DFT results

Task: estimate the r2SCAN+rVV10 shifted to the HSE06 gap result for monoclinic C10H16BrN3 [Cc].
Answer: real part of the refractive index at 589 nm with the electric field 30° off the a axis 1.66, index of refraction along b at a wavelength of 589 nm 1.67 and refractive index at 589 nm at 49° to the c axis 1.80

Q: What does r2SCAN+rVV10 give for the Mössbauer signal from 121Sb nuclei in orthorhombic GaBa3Sb3 [Pnma]?
A: The mean IS (vs. InSb) is 0.62 mm/s.

Task: estimate the r2SCAN+rVV10 shifted to the HSE06 gap result for monoclinic C8H13F2N3O3S [P2_1].
Answer: direct absorption edge (α = 1 μm⁻¹) 4.12 eV, computed blueshift of the absorption onset from the bandgap 0.00 eV, direct absorption edge (α = 10 μm⁻¹) 4.67 eV, direct optical absorption coefficient α at λ = 589 nm 0.00 per μm and ideal solar cell efficiency η (thickness L = 0.5 μm, direct absorption) 0.0 %

Task: estimate the r2SCAN result for tetragonal RuV2Ta3 [P4/mmm].
Answer: shortest Ta–V distance 2.72 angstrom and shortest Ta–Ru distance 2.74 angstrom

Task: estimate the r2SCAN+U result for Mn3Fe2W(PO4)6 [P1].
Answer: spin contribution to the total magnetic moment with SOC 13.00 μB per formula unit

Q: What does r2SCAN give for orthorhombic SnNiTb [Pnma]?
A: The average net Bader charge per Tb atom is 1.51 e, the average net Bader charge per Ni atom is -0.82 e and the average net Bader charge per Sn atom is -0.68 e.

Task: estimate the r2SCAN result for orthorhombic SnTh3C [Cmcm].
Answer: thorium 6d density of states at the Fermi energy per eV per thorium atom 0.76, thorium 5f density of states at the Fermi energy per eV per thorium atom 0.22, tin 5s density of states at the Fermi energy per eV per tin atom 0.027, tin 5p density of states at the Fermi energy per eV per tin atom 0.31 and carbon 2p density of states at the Fermi energy per eV per carbon atom 0.099

Q: What does r2SCAN+rVV10 give for rhombohedral KRb12O7 [R-3]?
A: The shortest Rb–O distance is 2.66 angstrom and the shortest K–O distance is 3.07 angstrom.

Task: estimate the r2SCAN result for monoclinic Zn4Mg2Ba3 [C2/m].
Answer: DOS at the Fermi level 0.68 per eV per atom

Q: What does r2SCAN give for orthorhombic In4IrRhLa2 [Amm2]?
A: The mean Bader basin volume V_Bader of La is 22.9 Å^3, the mean Bader basin volume V_Bader of Rh is 23.0 Å^3, the mean Bader basin volume V_Bader of Ir is 25.9 Å^3 and the mean Bader basin volume V_Bader of In is 22.9 Å^3.

Q: What does r2SCAN give for monoclinic La2N2Te [C2/c]?
A: The shear modulus is 43.0 GPa, the Young's modulus is 108 GPa, the lateral contraction ratio ν is 0.25, the mass density is 6.53 g/cc, the hydrostatic bulk modulus is 70.3 GPa and the A^U is 0.53.

Q: What does r2SCAN give for triclinic V4ZnCu3O14 [P1]?
A: The n-type DOS effective mass is 3.4 m_0, the effective density of states in the conduction band at 300 K is 1.6e+20 cm^-3, the E(next same-spin CB) − E(lowest CB) is 0.07 eV, the energy of the opposite-spin conduction band minimum above the CBM is 0.07 eV, the hole eff. mass is 7.5 m_0 and the m_dh* is 5.3 m_0.